r2SCAN+rVV10 run on α-cristobalite SiO2(101) with 4.9 single silanols per nm², etch step (*CH2)2(*O)SiF + CH3F(g) → (*CH2)2SiF2 + *OCH3 (CH3F breaking the Si-O back bond; CH2 in place of two of the site's O neighbours), 1.63 nm² cell finished: change in the cell's outward dipole (after the step, with any gaseous product gone, from the surface before the step) = 0.01 e Å